Calculated properties

- tetragonal ScV2Ru3 [P4/mmm, tetragonal]: r2SCAN ρλ along the worst axis 34.6 ×10⁻¹⁶ Ω m², transport spin polarization 5 %
- cubic Cs2Ca2Be3F12 [P2_13, cubic]: r2SCAN band gap pressure coefficient 150 meV/GPa, calculated band gap volume deformation potential -4.45 eV, calculated direct band gap deformation potential ∂Eg,dir/∂ln V -4.47 eV, B 29.6 GPa